| compound | space group | method | result |
|---|---|---|---|
| Lu(HSeO3)(SeO3)·2H2O | P212121 | r²SCAN+rVV10 | main component V_zz of the EFG tensor at Lu -4.77 ×10²¹ V/m²; EFG asymmetry parameter η at the Lu site 0.41; modulus of the lutetium nuclear quadrupole coupling e²Qq/h 402 MHz; highest ν_NQR(Lu) 84.7 MHz |
| C7H13Cl3HgN2 | Cc | r²SCAN+rVV10 | average volume per atom 11.6 Å3/atom |
| YV6Sn2Ge4 | P6/mmm | r²SCAN | free-carrier plasma energy without interband screening 2.28 eV; lowest bulk plasmon energy 17.89 eV; solar energy absorption of an opaque layer 46 %; daylight transmittance of a 10 nm film 26 %; energy width ΔE of the hyperbolic window 0.00 eV; interband ε_2 averaged over 800–2500 nm 38 |
| tetragonal TaFeNi14 | P4/mmm, tetragonal | r²SCAN | tantalum 5d occupation number per atom 4.2; occupied Ta 5d band centre relative to E_F -3.68 eV; iron 3d occupation number per atom 6.5; occupied Fe 3d band centre relative to E_F -3.76 eV; nickel 3d occupation number per atom 8.8; occupied Ni 3d band centre relative to E_F -2.28 eV |
| rhombohedral SrCa3Pt8 | R3m, rhombohedral | r²SCAN | mean Bader charge on strontium atoms 1.37 e; mean Bader charge on calcium atoms 1.42 e; mean Bader charge on platinum atoms -0.70 e |
| CoPd4 | I4/mmm | r²SCAN | distance between the nearest cobalt and palladium atoms 2.61 Å; shortest Pd–Pd bond length 2.71 Å |
| ScIrCuIn | F-43m | r²SCAN | density of states at the Fermi energy 0.56 per eV per atom |
| trigonal InAl2F9 | P321, trigonal | r²SCAN | formation energy relative to the convex hull 28 meV atom⁻¹; cohesive energy per atom 4.94 eV per atom; ρ 3.85 g/cm3 |
| tetragonal LaCo2B2C | I4/mmm, tetragonal | r²SCAN | La 5d partial density of states at the Fermi level per eV per La atom 0.18; La 4f partial density of states at the Fermi level per eV per La atom 0.027; Co 3d partial density of states at the Fermi level per eV per Co atom 0.79; B 2p partial density of states at the Fermi level per eV per B atom 0.069; C 2p partial density of states at the Fermi level per eV per C atom 0.076 |
| monoclinic LiVOF4 | P21/c, monoclinic | r²SCAN | formation energy relative to the convex hull 0.0 meV atom⁻¹; cohesive energy per atom 4.80 eV per atom; ρ 3.17 g/cm3 |
| rhombohedral EuPaAs2 | R-3m, rhombohedral | r²SCAN+rVV10 | net magnetic moment μ 0.00 μB/atom |
| orthorhombic Rb2NaAgSe2 | Ibam, orthorhombic | r²SCAN+rVV10 | calculated energy band gap 1.64 eV |
| tetragonal Pd4Ag3Al | I4/mmm, tetragonal | r²SCAN | palladium 4d occupation number per atom 9.5; occupied Pd 4d band centre relative to E_F -2.59 eV; silver 4d occupation number per atom 9.8; occupied Ag 4d band centre relative to E_F -4.49 eV; aluminum 3p occupation number per atom 2.0; occupied Al 3p band centre relative to E_F -3.99 eV |
| triclinic C11H11CdN3O8 | P-1, triclinic | r²SCAN+rVV10 | splitting of the top two valence bands 0.03 eV |
| tetragonal YPt2Ga2 | P4/nmm, tetragonal | r²SCAN | reflectivity for light of wavelength 450 nm 45 %; reflectivity for light of wavelength 550 nm 53 %; reflectivity for light of wavelength 633 nm 59 %; reflectivity for light of wavelength 650 nm 60 % |
| cubic BaGa12Ge4 | Im-3, cubic | r²SCAN | calculated energy band gap 0.00 eV |
| monoclinic Tl2VBr2Cl4 | C2/m, monoclinic | HSE06 | calculated energy band gap 1.49 eV |
| orthorhombic TmMnGe | Pnma, orthorhombic | r²SCAN | 44 component of the elastic stiffness tensor in Voigt notation 77.6 GPa; 55 component of the elastic stiffness tensor in Voigt notation 46.6 GPa; 66 component of the elastic stiffness tensor in Voigt notation 84.0 GPa |
| tetragonal Sc5RuAg4 | P4/mmm, tetragonal | r²SCAN | ε_1 at 633 nm -1.1; imaginary relative permittivity (2nk) at 633 nm 11 |
| triclinic AgZn2Ga8 | P-1, triclinic | r²SCAN | mean Bader charge on silver atoms -0.30 e; mean Bader charge on zinc atoms 0.03 e; mean Bader charge on gallium atoms 0.03 e |
| Sr6Ag5Ga | Immm | r²SCAN | bare plasma frequency ω_pl 3.90 eV; rms electron group velocity at E_F 4.96 ×10⁵ m/s; resistivity–mean free path product (ρλ) 17.3 ×10⁻¹⁶ Ω m²; smallest principal plasma frequency 3.42 eV; plasma frequency along the direction where it is highest 4.26 eV; product of bulk resistivity and mean free path (ρ_0λ) along the optimal axis 14.7 ×10⁻¹⁶ Ω m² |
| Ru2MnSn | Fm-3m | r²SCAN | reflectivity for light of wavelength 450 nm 50 %; reflectivity for light of wavelength 550 nm 49 %; reflectivity for light of wavelength 633 nm 52 %; reflectivity for light of wavelength 650 nm 52 % |
| orthorhombic CsAgF5 | Immm, orthorhombic | r²SCAN | electron density-of-states effective mass 2.5 m0; electron effective density of states (Nc) at 300 K 9.8e+19 per cm³; spacing of the two lowest conduction bands in the spin channel of the CBM 1.20 eV; m_h 0.13 m0; valence-band density-of-states effective mass 2.4 m0; effective density of states for holes at T = 300 K 9.2e+19 per cm³ |
| K3CaHP2O8 | C2/m | r²SCAN | electron effective mass at 29° from the normal to the ab plane 0.50 m0; m_e* along b 0.54 m0; electron m* at 29° relative to the a axis 0.54 m0 |
| monoclinic Sr2GeAsN | P21/m, monoclinic | r²SCAN | hydrostatic pressure coefficient of the energy gap 1.9 meV/GPa; calculated ∂E_g/∂(ln V) -0.10 eV; calculated slope of the minimum direct gap vs. ln(V/V_0) -0.37 eV; bulk modulus 50.6 GPa |
| ScFeRuP2 | I-4m2 | r²SCAN | small-sphere absorption in water over the 400–700 nm range 14 μm²/μm³; small-sphere absorption in water over the 700–1350 nm range 6.3 μm²/μm³ |
| monoclinic CrOF | P21/c, monoclinic | r²SCAN+U | main component V_zz of the EFG tensor at Cr -0.79 ×10²¹ V/m²; EFG asymmetry parameter η at the Cr site 0.72; modulus of the chromium nuclear quadrupole coupling e²Qq/h 2.87 MHz; highest ν_NQR(Cr) 1.55 MHz; main component V_zz of the EFG tensor at O -8.34 ×10²¹ V/m²; EFG asymmetry parameter η at the O site 0.32 |
| YPdAs2 | P4/nmm | r²SCAN | mean Bader charge on yttrium atoms 1.75 e; mean Bader charge on palladium atoms -0.31 e; mean Bader charge on arsenic atoms -0.72 e |
| Na4Pa3NpN8 | R-3m | r²SCAN | average volume per atom 15.4 Å3/atom |
| trigonal MnPuI6 | P-31m, trigonal | r²SCAN+U+rVV10 shifted to the HSE06 gap | long-wavelength refractive index 2.38; high-frequency dielectric constant ε_∞ 5.66; 589 nm refractive index 2.23; birefringence Δn at long wavelengths 0.258; birefringence (λ = 589 nm) 0.261; optical absorption edge at 1 μm⁻¹ (direct transitions only) 1.25 eV |
| monoclinic Pd5As | C2/m, monoclinic | r²SCAN | B_0 166 GPa |
| tetragonal Ti4MoRh3 | I4/mmm, tetragonal | r²SCAN | lightness (L*) 82; a* coordinate in CIELAB color space -3; yellowness (b*) 1; chroma C* 3 |